DFT-r2SCAN predicts that palladium incorporated on the aluminum sublattice (Pd_Al) in Al2MgO4 spinel has a distance from the Pd atom to its nearest neighbour, O (charge -3) of 2.09 Å and a displacement of the Pd atom from the lattice site (charge -3) of 0.92 Å.

DFT-r2SCAN predicts that an interstitial palladium atom (Pd_i) in alpha-quartz GeO2 [P3121] (remark: this charge state isn't settled) has a distance from the Pd atom to its nearest neighbour, O (charge +2) of 2.08 Å.

DFT-HSE06 gives Pd on Be's site in wurtzite BeO [P63mc] (remark: this charge state isn't settled) a distance from the Pd atom to its nearest neighbour, O (charge +2) of 1.93 Å, a displacement of the Pd atom from the lattice site (charge +2) of 0.23 Å, a distance from the Pd atom to its nearest neighbour, O (charge +1) of 1.95 Å, a displacement of the Pd atom from the lattice site (charge +1) of 0.29 Å, a distance from the Pd atom to its nearest neighbour, O (charge 0) of 2.01 Å and a displacement of the Pd atom from the lattice site (charge 0) of 0.16 Å.